Calculated properties

crystal & space group & case & measured & theory & vacuum work function [eV] \\
\hline
(001)-oriented rock-salt HfN surface & Fm-3m, cubic & slab thickness = 6.7 Å & HfN (Fm-3m): work function = 3.7 eV & GGA-PBEsol & 2.3 \\
TiO & - & (10-11) film, about 7 Å thick & - & LDA & 3.7 \\